compound & symmetry & functional & result \\
\hline
CuSeF6 & P-1, No. 2 & r2SCAN+U & shortest Cu–F bond length 1.90 Å; shortest Se–F bond length 1.92 Å \\
Pt8CoFe2 & C2/m, No. 12 & DFT (r2SCAN) & shortest Fe–Pt bond length 2.64 Å; shortest Co–Pt bond length 2.69 Å \\
Zn6Ir5Ni & Cmmm, No. 65 & DFT (r2SCAN) & shortest Ir–Zn bond length 2.55 Å; shortest Ni–Zn bond length 2.56 Å \\
In2HgCsBr8 & R-3, No. 148 & r2SCAN+rVV10 & shortest In–Br bond length 2.52 Å; shortest Hg–Br bond length 3.08 Å; shortest Cs–Br bond length 3.82 Å \\
Cr3K4Cl10 & I4/mmm, No. 139 & r2SCAN+U+rVV10 & shortest Cr–Cl bond length 2.43 Å; shortest K–Cl bond length 3.07 Å \\
MgLa2S3 & P-3m1, No. 164 & DFT (r2SCAN) & shortest Mg–S bond length 2.69 Å; shortest La–S bond length 2.86 Å \\
Ta4W3Mo4 & C2/m & DFT (r2SCAN) & shortest W–Mo bond length 2.73 Å; shortest Ta–W bond length 2.74 Å; shortest Ta–Mo bond length 2.75 Å \\
PuCu2Tl2Te4 & C2/m, No. 12 & r2SCAN+rVV10 & shortest Cu–Te bond length 2.63 Å; shortest Pu–Te bond length 3.05 Å; shortest Tl–Te bond length 3.43 Å \\
Sr8Au3In4N5 & Immm & DFT (r2SCAN) & shortest Au–N bond length 1.97 Å; shortest Sr–N bond length 2.43 Å; first-neighbor distance r(In–In) 3.13 Å \\
TlYSiS4 & P21/m & r2SCAN+rVV10 & shortest Si–S bond length 2.10 Å; shortest Y–S bond length 2.75 Å; shortest Tl–S bond length 3.15 Å \\
RuBiBa2O6 & Fm-3m, No. 225 & DFT (r2SCAN) & shortest Ru–O bond length 1.96 Å; shortest Bi–O bond length 2.28 Å; shortest Ba–O bond length 3.00 Å \\
LaZnGeBr & R-3m & r2SCAN+rVV10 & shortest Zn–Ge bond length 2.57 Å; shortest La–Ge bond length 3.00 Å; shortest La–Br bond length 3.09 Å \\
RbKSnS3 & P-1 & r2SCAN+rVV10 & shortest Sn–S bond length 2.34 Å; shortest K–S bond length 3.13 Å; shortest Rb–S bond length 3.31 Å \\
Ce(HSeO3)(SeO3) & Pca21 & r2SCAN+rVV10 & shortest H–O bond length 1.00 Å; shortest Se–O bond length 1.67 Å; shortest Ce–O bond length 2.46 Å \\
MgV8P12O48 & P1, No. 1 & r2SCAN+U & shortest P–O bond length 1.49 Å; shortest V–O bond length 1.78 Å; shortest Mg–O bond length 2.01 Å \\
La3Si & Cmcm & DFT (r2SCAN) & shortest La–Si bond length 3.14 Å \\
GaTl2F5 & Cmcm, No. 63 & DFT (r2SCAN) & shortest Ga–F bond length 1.87 Å; shortest Tl–F bond length 2.80 Å \\
Ga2Mn3Dy3Si & P-62m, No. 189 & DFT (r2SCAN) & shortest Mn–Si bond length 2.63 Å; shortest Mn–Ga bond length 2.80 Å; shortest Dy–Si bond length 2.95 Å \\
PmRhTe & F-43m & DFT (r2SCAN) & shortest Pm–Rh bond length 2.86 Å; shortest Rh–Te bond length 2.86 Å \\
Pt3La2Ge4Si & P-4m2, No. 115 & DFT (r2SCAN) & shortest Pt–Ge bond length 2.47 Å; shortest Ge–Si bond length 2.57 Å; shortest La–Ge bond length 3.33 Å \\
Hf3Ga2Al2 & Immm & DFT (r2SCAN) & first-neighbor distance r(Ga–Ga) 2.43 Å; shortest Ga–Al bond length 2.53 Å; shortest Hf–Al bond length 2.86 Å; shortest Hf–Ga bond length 2.89 Å \\
Mn2Mg3O8 & Cmce, No. 64 & r2SCAN+U & shortest Mn–O bond length 1.68 Å; shortest Mg–O bond length 2.01 Å \\
SnPt8Rh2 & C2/m, No. 12 & DFT (r2SCAN) & shortest Rh–Pt bond length 2.72 Å; first-neighbor distance r(Pt–Pt) 2.75 Å; shortest Pt–Sn bond length 2.80 Å \\
Pd8GaGe2 & C2/m & DFT (r2SCAN) & shortest Pd–Ge bond length 2.44 Å; shortest Pd–Ga bond length 2.54 Å \\
C6H4Ag2N2O5 & P2_1/c, No. 14 & r2SCAN+rVV10 & shortest O–H bond length 0.97 Å; shortest C–H bond length 1.08 Å; shortest C–O bond length 1.25 Å; shortest C–N bond length 1.33 Å; shortest Ag–N bond length 2.23 Å; shortest Ag–O bond length 2.26 Å \\
AlNiFeNb & F-43m, No. 216 & DFT (r2SCAN) & shortest Fe–Al bond length 2.58 Å; shortest Nb–Fe bond length 2.58 Å; shortest Nb–Ni bond length 2.58 Å \\
Tl2CdNpS4 & P2/m & r2SCAN+rVV10 & shortest Np–S bond length 2.67 Å; shortest Cd–S bond length 2.73 Å; shortest Tl–S bond length 3.13 Å \\
Pt5Sb2 & Cmcm & DFT (r2SCAN) & shortest Pt–Sb bond length 2.63 Å \\
In2Zn2MgSr & P-3m1, No. 164 & DFT (r2SCAN) & shortest Zn–In bond length 2.68 Å; shortest Mg–Zn bond length 3.09 Å; shortest Sr–In bond length 3.47 Å \\
GaBa3S4Br & Pnma, No. 62 & r2SCAN+rVV10 & shortest Ga–S bond length 2.24 Å; shortest Ba–S bond length 3.02 Å; shortest Ba–Br bond length 3.27 Å \\
PdPbBr6 & C2/c, No. 15 & r2SCAN+rVV10 & shortest Pd–Br bond length 2.48 Å; shortest Pb–Br bond length 2.99 Å \\
Na2Cu2F7 & Imma & DFT (r2SCAN) & shortest Cu–F bond length 1.90 Å; shortest Na–F bond length 2.20 Å \\